Computed values

We ran HISS on a beryllium interstitial in Si (spin magnetic moments of 0 and 1 μB in charge states +2 and +1, respectively) (remark: such values missed their lab check) and found that its reorganization energy in charge state +2, from the optimized geometry of charge state +1 is 0.08 eV and its reorganization energy in charge state +1, from the optimized geometry of charge state +2 is 0.08 eV.